Calculated properties

r²SCAN+rVV10 gives Au_i in α-GeTe (R3m) a QTAIM charge of the Au atom with the defect in the -1 charge state of -0.40 e.